First-principles data

When substitutional Sn on the As site (site 4 of 4) in monoclinic In2GaPAs2 [Pm] (site fraction 1/8) is calculated with LDA, the calculated gap between filled and empty levels is 0.000 eV. When substitutional Zn on the Ga site (site 2 of 5) in trigonal ordered In0.75Ga1.25NAs [P3m1] (6.67% Zn substitution) is calculated with r²SCAN+D3(BJ)-ATM+SOC, the calculated gap between filled and empty levels is 0.000 eV. We ran LDA on a neutral Ti antisite on the Be site in B2 BeTi (64 atoms per supercell) (remark: doubtful: the moment doesn't fit the electron count, so bands are partly filled on this k-mesh) and found that its calculated gap between filled and empty levels is 0.000 eV. When trigonal ordered GaP0.5Sb0.5 [P3m1] is calculated with r²SCAN+SOC, the calculated gap between filled and empty levels is 0.000 eV. We ran PBEsol+D3 on triclinic ordered GaTe0.5Se0.375S0.125 [P1] and found that its calculated gap between filled and empty levels is 0.120 eV. We ran GGA-PBEsol on substitutional Al on the As site (8-fold site) in monoclinic tantalum diarsenide [C2/m] (site fraction 1/32) and found that its calculated gap between filled and empty levels is 0.000 eV. When substitutional Co on the Be site in wurtzite-derived beryllium silicon nitride (site fraction 1/8) is calculated with GGA-PBEsol, the calculated gap between filled and empty levels is 0.984 eV. When substitutional Te on the As site in tetragonal ZnIn2SnAs4 [I-42m] (site fraction 1/16) is calculated with LDA, the calculated gap between filled and empty levels is 0.000 eV. We ran DSH on substitutional Bi on the Sn site in rhombohedral magnesium hexafluorostannate [R-3] (site fraction 1/4) and found that its calculated gap between filled and empty levels is 4.870 eV and its net spin moment of the cell is 1 μB. When a neutral O self-interstitial in orthorhombic copper(II) molybdate [Cmcm] (36 atoms per supercell) is calculated with HSE, the calculated gap between filled and empty levels is 3.370 eV, the net spin moment of the cell is 6 μB and the largest spin moment on one atom is 0.790 μB. When a neutral Sb-site vacancy in orthorhombic Ga6PAs3Sb2 [C222] (24 atoms per supercell) is calculated with TM (remark: doubtful: the moment doesn't fit the electron count, so bands are partly filled on this k-mesh), the calculated gap between filled and empty levels is 0.000 eV. When Re substituting for Al in RuAl2 [I4/mmm] (1 in 18) is calculated with GGA-PBEsol, the calculated gap between filled and empty levels is 0.000 eV. We ran HSE on substitutional Mn on the Si site in cubic barium disilicide (site fraction 1/16) and found that its calculated gap between filled and empty levels is 0.092 eV and its largest spin moment on one atom is 4.360 μB. We ran vdW-DF-cx on hexagonal Mo3VTe8 [P-6m2] (remark: doubtful: the moment doesn't fit the electron count, so bands are partly filled on this k-mesh) and found that its calculated gap between filled and empty levels is 0.000 eV. We ran r²SCAN on a neutral Sb-site vacancy (2-fold site) in orthorhombic Sb2SeTe2 [Pnma] (40 atoms per supercell) and found that its calculated gap between filled and empty levels is 0.000 eV. When stannite-type Cu2ZnSiTe4 is calculated with optPBE-vdW, the calculated gap between filled and empty levels is 0.102 eV.